Calculated properties

(2×1)-reconstructed Si(100) surface with each dimer atom capped by a single Br, etch step (*Si)2SiBr2 + HF(g) → (*Si)SiBr2F + *SiH (HF breaking the Si-Si back bond; once the site has reacted with 1 Br2), A_cell = 1.18 nm²
functional: rev-vdW-DF2//r2SCAN+rVV10
remark: r2SCAN+rVV10 missed its lab check on barriers; includes the strain of a crowded layer; one ligand starts as a bridge to another atom
activation energy from the adsorbed state: 1.69 eV
relative TS energy (separated reactants = 0): 1.51 eV
ΔE‡_rev: 2.11 eV